Crystal; System; Theory; Remark; log10 of the upper-bound first-order rate constant (s⁻¹) at 300 °C under 100 Pa of N2
gas-phase reaction CH3C(CH2)NC(CH3)NCCH2 → CH3C(CH2)NCCH3 + CH2CN; -; a collision-limit estimate on r²SCAN-D4//PBE0-D3(BJ) with Lindemann falloff; not checked against measurements; -0.6
the gas-phase reaction WCl5 → WCl4 + Cl; -; a collision-limit estimate on ωB97M-V//PBE0-D3(BJ) with Lindemann falloff; "not checked against measurements; spin-orbit coupling is treated only roughly"; -6.5
gas-phase reaction Zn(C2H5)(dmap) → Zn(C2H5) + dmap; dmap: 1-dimethylamino-2-propoxide; a collision-limit estimate on ωB97M(2)//PBE0-D3(BJ) with Lindemann falloff; not checked against measurements; -17.9
the gas-phase reaction Al(EtCp)Cl2 → AlHCl2 + cyclo[C(CHCH3)CHCHCHCH]; -; transition-state theory on CCSD(T)//PBE0-D3(BJ) with Lindemann falloff; "the same calculation in ωB97M-V missed its lab check on main-group rates; a bond opens before this saddle, over an unknown barrier"; -4.5
gas-phase reaction Cu(hfac)2 → Cu(CF3C(O)CHCO)(hfac) + CF3; hfac: hexafluoroacetylacetonate; a collision-limit estimate on r²SCAN-D4//PBE0-D3(BJ) with Lindemann falloff; not checked against measurements; -6.6
gas-phase reaction SiCl2I2 → SiCl2I + I; -; a collision-limit estimate on ωB97M(2)//PBE0-D3(BJ) with Lindemann falloff; not checked against measurements; -11.2
the gas-phase reaction BH2I → BH2 + I; -; a collision-limit estimate on ωB97M-V//PBE0-D3(BJ) with Lindemann falloff; not checked against measurements; -20.6
gas-phase reaction Ti(CH3)2Cp2 → Ti(CH3)Cp2 + CH3; -; a collision-limit estimate on PBE0-D3(BJ) with Lindemann falloff; not checked against measurements; 4.1
the gas-phase reaction AlCp → Al + Cp; -; a collision-limit estimate on ωB97M-V//PBE0-D3(BJ) with Lindemann falloff; not checked against measurements; -18.6
gas-phase reaction TaCl4 → TaCl3 + Cl; -; a collision-limit estimate on r²SCAN-D4//PBE0-D3(BJ) with Lindemann falloff; "not checked against measurements; a ground state's spin is unsure"; -23.2
the gas-phase reaction Rh(acac)(cod) → Rh(cyclo[CH2CH2CHCHCH2CHCHCH])(acac) + H; acac: acetylacetonate, cod: 1,5-cyclooctadiene; a collision-limit estimate on PBE0-D3(BJ) with Lindemann falloff; not checked against measurements; -15.0
the gas-phase reaction Ti(C6H6)2 → Ti(C6H6) + C6H6; -; a collision-limit estimate on ωB97M(2)//PBE0-D3(BJ) with Lindemann falloff; "not checked against measurements; far from the other functionals; a ground state's spin is unsure; the products need a change of spin"; -11.7
gas-phase reaction AlH2(EtCp) → AlH2 + EtCp; -; a collision-limit estimate on ωB97M(2)//PBE0-D3(BJ) with Lindemann falloff; not checked against measurements; -12.3
gas-phase reaction Zn(N(CH3)2)(C2H5) → Zn(N(CH3)2) + C2H5; -; a collision-limit estimate on ωB97M(2)//PBE0-D3(BJ) with Lindemann falloff; not checked against measurements; -8.0
gas-phase reaction CH2CHCHO → CH2CHCO + H; -; a collision-limit estimate on PBE0-D3(BJ) with Lindemann falloff; not checked against measurements; -14.9
the gas-phase reaction Sc(acac)3 → Sc(CH3C(O)CHCO)(acac)2 + CH3; acac: acetylacetonate; a collision-limit estimate on ωB97M(2)//PBE0-D3(BJ) with Lindemann falloff; not checked against measurements; -15.9
gas-phase reaction CH2CCHCCH → CH2CCCCH + H; -; a collision-limit estimate on CCSD(T)//PBE0-D3(BJ) with Lindemann falloff; not checked against measurements; -15.2
the gas-phase reaction CH3C(CH2)CCH → CH2C(CH2)CCH + H; -; a collision-limit estimate on r²SCAN-D4//PBE0-D3(BJ) with Lindemann falloff; not checked against measurements; -15.4
gas-phase reaction Si(CH3)3(N(C(CH3)(NCH(CH3)2))(CH(CH3)2)) → Si(CH3)3(N(C(CH3)(NCHCH3))(CH(CH3)2)) + CH3; -; a collision-limit estimate on ωB97M-V//PBE0-D3(BJ) with Lindemann falloff; not checked against measurements; -8.5
gas-phase reaction AlH2(CH3CH(CH3)O) → AlH3 + CH3C(CH3)O; -; transition-state theory on CCSD(T)//PBE0-D3(BJ) with Lindemann falloff; "the same calculation in ωB97M-V missed its lab check on main-group rates; the saddle lies below the separated products"; 0.4
gas-phase reaction Al(CH2CHCH2)(N(CH3)2)2 → Al(CH2CHCH2)(N(CH3)2) + N(CH3)2; -; a collision-limit estimate on ωB97M(2)//PBE0-D3(BJ) with Lindemann falloff; not checked against measurements; -16.5
gas-phase reaction CuF → Cu + F; -; a collision-limit estimate on PBE0-D3(BJ) with Lindemann falloff; not checked against measurements; -28.1
gas-phase reaction Al(CH3CH(CH2)CH3)I2 → Al(CH3CHCH2)I2 + CH3; -; a collision-limit estimate on r²SCAN-D4//PBE0-D3(BJ) with Lindemann falloff; not checked against measurements; -7.2
gas-phase reaction Al(EtCp) → AlH + cyclo[C(CHCH3)CHCHCHCH]; -; transition-state theory on ωB97M-V//PBE0-D3(BJ) with Lindemann falloff; "this method missed its lab check on main-group rates; the saddle lies below the separated products"; -8.8
gas-phase reaction AlH2Cp → AlH2 + Cp; -; a collision-limit estimate on r²SCAN-D4//PBE0-D3(BJ) with Lindemann falloff; not checked against measurements; -10.6
gas-phase reaction Rh2Cl2(CO)4 → Rh2Cl2(CO)3 + CO; -; a collision-limit estimate on CCSD(T)//PBE0-D3(BJ) with Lindemann falloff; not checked against measurements; -0.5
the gas-phase reaction HfCpCl3 → HfCl3 + Cp; -; a collision-limit estimate on ωB97M(2)//PBE0-D3(BJ) with Lindemann falloff; not checked against measurements; -20.3
gas-phase reaction AlH2(CH3) → AlH(CH3) + H; -; a collision-limit estimate on PBE0-D3(BJ) with Lindemann falloff; not checked against measurements; -14.2
gas-phase reaction Al(CH3CH(CH2)CH3)2(CH3) → Al(CH3CH(CH2)CH3)2 + CH3; -; a collision-limit estimate on ωB97M-V//PBE0-D3(BJ) with Lindemann falloff; not checked against measurements; -14.9
the gas-phase reaction Zn(C2H5)Cl → Zn(C2H5) + Cl; -; a collision-limit estimate on r²SCAN-D4//PBE0-D3(BJ) with Lindemann falloff; not checked against measurements; -24.0
gas-phase reaction MoH2(EtCp)2 → MoH2(EtCp) + EtCp; -; a collision-limit estimate on r²SCAN-D4//PBE0-D3(BJ) with Lindemann falloff; "not checked against measurements; a ground state's spin is unsure; the products need a change of spin"; -18.6
gas-phase reaction Al(C2H5)2(CH3O) → Al(C2H5)2 + CH3O; -; a collision-limit estimate on r²SCAN-D4//PBE0-D3(BJ) with Lindemann falloff; not checked against measurements; -22.6